## amorphous gallium zinc oxide with an atomic Ga:Zn ratio of 1:1, O atom (bonded to 1 Ga and 3 Zn; 3.68 Å from the defect) at an O vacancy with one H 2.2 Å away (charge -1; as H on metal; the missing O was bonded to 1 Ga and 3 Zn; the metals nearest to the vacant site are Ga at 1.5 Å, Zn at 1.7 Å, Zn at 1.8 Å, Zn at 2.0 Å and Ga at 3.3 Å)
r2SCAN results
remark: not checked against measurements; a learned potential made the glass; metals trap two of the electrons; without the cell's charged background, about 0.2 eV higher per unit of positive charge; with the core hole its sign may differ
initial-state O 1s binding-energy shift (relative to its element's mean in the defect-free film): 0.30 eV
initial-state O 1s binding-energy shift (relative to the same atom without the defect): -0.01 eV